| crystal | case | theory | remark | result |
|---|---|---|---|---|
| O vacancy with added NH near the interface of SiO2 on Si(001) (model 2) | 5.2 Å deep in a-SiO2, measured from interface 1 | DFT-r2SCAN | one site in one model; this method missed its lab check | N–H separation at charge state 0 1.015 Å; harmonic N-H stretch wavenumber, charge state 0 3527 cm⁻¹; anharmonic nitrogen-hydrogen stretching wavenumber, charge 0 3387 cm⁻¹; harmonic N–D stretching frequency, charge state 0 2577 cm⁻¹; N-D local vibrational mode (LVM) frequency with anharmonic correction, charge state 0 2502 cm⁻¹ |
| O on N's site with added H near the interface of Al2O3 on GaN(0001) | interface 2 (Al2O3 on N-polar GaN(000-1)), 6.2 Å into the GaN | DFT-r2SCAN | one site in one model; the passivant doesn't stay bonded at the defect; this method missed its lab check | N–H separation at charge state +2 1.008 Å; harmonic N-H stretch wavenumber, charge state +2 3584 cm⁻¹; anharmonic nitrogen-hydrogen stretching wavenumber, charge +2 3450 cm⁻¹; harmonic N–D stretching frequency, charge state +2 2619 cm⁻¹; N-D local vibrational mode (LVM) frequency with anharmonic correction, charge state +2 2546 cm⁻¹ |
| N dangling bond (back-bonded to two Si atoms) with added H near the Si3N4/Si(001) interface | 3.3 Å deep in a-Si3N4, measured from interface 2 | DFT-r2SCAN | one site in one model; this method missed its lab check | N–H separation at charge state 0 1.016 Å; harmonic N-H stretch wavenumber, charge state 0 3421 cm⁻¹; anharmonic nitrogen-hydrogen stretching wavenumber, charge 0 3223 cm⁻¹; harmonic N–D stretching frequency, charge state 0 2499 cm⁻¹; N-D local vibrational mode (LVM) frequency with anharmonic correction, charge state 0 2394 cm⁻¹ |
| V_N + 2H defect close to the interface of Si3N4 on the polar faces of GaN | a-Si3N4/GaN(0001) Ga-face, interface 1, 5.1 Å into the a-Si3N4 | DFT-r2SCAN | one site in one model; the passivant doesn't stay bonded at the defect; this method missed its lab check | N–H separation at charge state +2 1.035 Å; harmonic N-H stretch wavenumber, charge state +2 3205 cm⁻¹; anharmonic nitrogen-hydrogen stretching wavenumber, charge +2 3012 cm⁻¹; harmonic N–D stretching frequency, charge state +2 2342 cm⁻¹; N-D local vibrational mode (LVM) frequency with anharmonic correction, charge state +2 2239 cm⁻¹ |